First-principles data

crystalline HfTi on top of ZrO2, interfacial oxygen 2 nm⁻² | r2SCAN (remark: a learned potential made the glass; this method failed its lab check) | effective gate work function φm,eff 3.743 eV
largely disordered Pb on top of Al2O3, interfacial oxygen 7 nm⁻² | r2SCAN (remark: a learned potential made the glass; this method failed its lab check) | effective gate work function φm,eff 4.975 eV